First-principles data

We ran r2SCAN meta-GGA on an As–vacancy defect pair (As_Si–V_Si) in 4H-silicon carbide (P63mc) (hexagonal and quasi-cubic Si sites, net spin 3 μB at charge 0 and 2 μB at charge -1, metastable configuration at charge -1) (remark: the same atoms are lower as another defect; the spin is unsure) and found that its mass-weighted atomic displacement between the relaxed 0 and -1 charge states is 0.73 amu^½ Å and its largest single-atom relaxation between charge states 0 and -1 is 0.06 Å. When a substitutional Zn impurity at the Sn site in rutile stannic oxide (μ_tot(q = +1) = 3 μB, μ_tot(q = 0) = 2 μB) is calculated with DD-r2SCAN (remark: the same atoms are lower as another defect), the mass-weighted atomic displacement between the relaxed +1 and 0 charge states is 3.37 amu^½ Å and the largest single-atom relaxation between charge states +1 and 0 is 0.26 Å. When a C–H defect pair (C_O–H_i) in β-gallium(III) oxide (C2/m) (O site type: 3 × Ga at mean 1.91 Å, spin polarization 0 μB at q = +3 and 1 μB at q = +2, metastable minimum used for q = +3) is calculated with HISS (remark: it has rearranged away from the named sites; one charge is never the lowest (negative U)), the mass-weighted atomic displacement between the relaxed +3 and +2 charge states is 3.55 amu^½ Å and the largest single-atom relaxation between charge states +3 and +2 is 0.33 Å. When an O–O defect pair (O_i–O_i) in beta-silicon nitride (μ_tot(q = 0) = 0 μB, μ_tot(q = -1) = 1 μB, q = 0 in a metastable atomic configuration) is calculated with r2SCAN meta-GGA, the mass-weighted atomic displacement between the relaxed 0 and -1 charge states is 2.02 amu^½ Å and the largest single-atom relaxation between charge states 0 and -1 is 0.27 Å. When an Y–vacancy defect pair (Y_Hf–V_O) in monoclinic hafnia (P21/c) (O site with 3 Hf ligands, mean bond length 2.08 Å, net spin moment 1 μB when the charge is 0 and 0 μB when it is -1) is calculated with HSE06 hybrid DFT, the mass-weighted atomic displacement between the relaxed 0 and -1 charge states is 2.70 amu^½ Å and the largest single-atom relaxation between charge states 0 and -1 is 0.13 Å. When C on B's site in BN (F-43m) (net spin 1 μB at charge 0 and 0 μB at charge -1) is calculated with HISS (remark: one charge is never the lowest (negative U)), the mass-weighted atomic displacement between the relaxed 0 and -1 charge states is 2.29 amu^½ Å and the largest single-atom relaxation between charge states 0 and -1 is 0.52 Å. We ran r2SCAN meta-GGA on a Zn–C defect pair (Zn_Si–C_i) in silicon-I (μ_tot(q = 0) = 0 μB, μ_tot(q = -1) = 1 μB, q = -1 in a metastable atomic configuration) (remark: it has rearranged away from the named sites; the same atoms are lower as another defect; one charge would lose its carrier to a band) and found that its mass-weighted atomic displacement between the relaxed 0 and -1 charge states is 2.63 amu^½ Å and its largest single-atom relaxation between charge states 0 and -1 is 0.27 Å. When a Ca–vacancy defect pair (Ca_Al–V_Al) in wurtzite aluminum nitride (μ_tot(q = +1) = 1 μB, μ_tot(q = 0) = 0 μB) is calculated with HISS (remark: the same atoms are lower as another defect), the mass-weighted atomic displacement between the relaxed +1 and 0 charge states is 1.48 amu^½ Å and the largest single-atom relaxation between charge states +1 and 0 is 0.12 Å.